Simulation summary

V3Te4Se2 (Cm) | r2SCAN+D3(BJ) | E_form -0.5 eV atom⁻¹
AlFe2 (I41/amd) | DFT (PBEsol) | E_form -0.2 eV atom⁻¹
Ni2PdTi2 (P4/mbm) | DFT (PBEsol) | E_form -0.5 eV atom⁻¹
Fe2MnNiPt2 (P4/mmm) | DFT (PBEsol) (remark: not the ground state) | E_form -0.1 eV atom⁻¹
GaHf2N (R3m) | r2SCAN+D3(BJ)-ATM (remark: doubtful: it includes the strain energy of another functional's geometry) | E_form -1.2 eV atom⁻¹
W2ReS4Se2 (Cm), sheet, 1 layer | DFT (r2SCAN) (remark: doubtful: it includes the strain energy of another functional's geometry) | E_form -0.6 eV atom⁻¹
YCu4Zn2 (I4/mmm) | r2SCAN+SOC (remark: doubtful: it includes the strain energy of another functional's geometry) | E_form -0.2 eV atom⁻¹
Au2MgMn (P4/mmm) | BLYP (remark: doubtful: it includes the strain energy of another functional's geometry) | E_form -0.3 eV atom⁻¹
In3AlP2As2 (Cmm2) | MACE-MPA-0 (machine-learned potential) | E_form -0.3 eV atom⁻¹
CuInPt2 (I4/mmm) | PET-OMat-S (machine-learned potential) | E_form -0.4 eV atom⁻¹
MoSTe3W (P21/m) | r2SCAN+rVV10 | E_form -0.4 eV atom⁻¹
Ru3PtNi2 (Pmma) | DFT (PBEsol) | E_form 0.2 eV atom⁻¹
Mo3Ti4 (C2/m) | MS-PBEl (remark: doubtful: it includes the strain energy of another functional's geometry) | E_form -0.1 eV atom⁻¹
As2SbTe6Tl3 (C2/m) | SOGGA | E_form -0.1 eV atom⁻¹
BaGe2YZn2 (P-3m1) | r2SCAN+SOC (remark: doubtful: it includes the strain energy of another functional's geometry) | E_form -0.7 eV atom⁻¹
Lu3Ni2PdPb3 (P-62m) | SevenNet-l3i5 (machine-learned potential) | E_form -0.5 eV atom⁻¹
Ir4Mg (I4/m) | DFT-LDA (remark: doubtful: it includes the strain energy of another functional's geometry) | E_form -0.1 eV atom⁻¹
Pt2CuGa (I4/mmm) | PET-MAD-S 1.6 (machine-learned potential) | E_form -0.5 eV atom⁻¹
As3Ga5InSb3 (Cm) | DFT (r2SCAN) | E_form -0.3 eV atom⁻¹
AlCoLa2O6 (R-3) | hybrid DFT (HSE06) | E_form -3.0 eV atom⁻¹
CaO6SrTi2 (I-42m) | MACE-MPA-0 (machine-learned potential) | E_form -3.3 eV atom⁻¹
AuCuRu4Sc6 (I4/mmm) | DFT (PBEsol) | E_form -0.6 eV atom⁻¹
Al3NiPt (P21/m) | PET-OMat-S (machine-learned potential) | E_form -0.8 eV atom⁻¹
S3SeZr6 (Amm2) | r2SCAN+rVV10 (remark: doubtful: it includes the strain energy of another functional's geometry) | E_form -1.4 eV atom⁻¹
Y2Zr2BiSb (Cmcm) | DFT (PBEsol) | E_form -0.8 eV atom⁻¹
BaMg2P2O8 (P-3) | SevenNet-0 (machine-learned potential) | E_form -2.8 eV atom⁻¹
Cu4Pd2Co8NiPt (I4/mmm) | DFT-LDA | E_form 0.1 eV atom⁻¹
InLa3Mg3Pd2 (P-62m) | DFT (r2SCAN) | E_form -0.6 eV atom⁻¹
BaFeH8Mg2 (P-3m1) | DFT (PBEsol) | E_form -0.5 eV atom⁻¹
GaB3N3P (P3m1) | DFT (PBEsol) | E_form -0.4 eV atom⁻¹
MnAu6CdAg (Cm) | PET-OMat-S (machine-learned potential) | E_form -0.1 eV atom⁻¹
AlCoTi (Cmcm) | mBEEF (remark: doubtful: it includes the strain energy of another functional's geometry) | E_form -0.5 eV atom⁻¹